Calculated properties

Within HSE06, Co on Hf's site in monoclinic HfO2 (space group P21/c) (charge -1, spin 2, about C1 symmetry, nucleus: O with 3 Hf at 2.12 to 2.21 Å and 1 Co at 2.26 Å, 2.26 Å from the atom with the most spin) is found to have a p-projected spin magnetization within the atom's PAW sphere of 0.047 electrons.
The point defect N_O in m-zirconium oxide (charge +2, spin 1/2, on the O site with 3 Zr at a mean 2.09 Å, about C1 symmetry, nucleus: O with 1 N at 1.38 Å and 3 Zr at 2.29 to 2.30 Å, 1.38 Å from the atom with the most spin) was studied in HSE06, where its p-projected spin magnetization within the atom's PAW sphere equals 0.093 electrons.